First-principles data

* W2MoC3 (space group P-6m2): SevenNet-0 (machine-learned potential) (remark: without LO-TO splitting) highest Γ-point phonon frequency 740 cm⁻¹